Computed values

formula; case; theory; remark; result
an O vacancy with added 2 H near the interface of amorphous HfO2 on amorphous InGaZn4O7; 0.2 Å into the amorphous HfO2 from interface 1; hybrid DFT (HSE06); "one site in one model; a metastable level; this method missed its lab check"; ε(+1/0) − E_VBM, a-InGaZn₄O₇ 1.27 eV
O vacancy in the vicinity of the a-InGaZn₄O₇/a-Al₂O₃ interface; 6.4 Å from interface 1 in a-InGaZn₄O₇, coordinated by 1 Ga, 1 In and 2 Zn; hybrid DFT (HSE06); "one site in one model; the glass itself may hold the carrier; not converged with the cell's size; a lower structure may be missing; this method missed its lab check"; "ε(+2/0) − E_VBM, a-InGaZn₄O₇ 2.10 eV; energy from the +2/0 transition level up to the amorphous InGaZn₄O₇ CBM 0.37 eV; ε(+2/0) − E_VBM, a-Al₂O₃ 1.78 eV; energy from the +2/0 transition level up to the amorphous Al₂O₃ CBM 3.66 eV"